First-principles data

the reaction Rh(acac)3* + O* → Rh(acac)2* + CH3C(O)2CHC(CH3)O* on Rh(111) precovered with 5.1 O per nm² (1.57 nm² cell, acac: acetylacetonate) was studied in rev-vdW-DF2 (remark: the barrier may be too low, as DFT didn't follow the whole path; DFT didn't follow the whole path), where its Rh-O distance in the transition state (breaking bond) equals 2.08 Å, its C-O distance in the transition state (forming bond) equals 2.09 Å, its magnitude of the transition state's imaginary frequency (rigid slab) equals 251 cm-1, its net Bader charge on the adsorbate in the transition state equals -0.82 e and its zero-point correction to the forward barrier equals -0.04 eV.